Simulation summary

When NbTiN2 (P-6m2) is calculated with rSCAN, the formation energy from the elements is -1.63 eV/atom.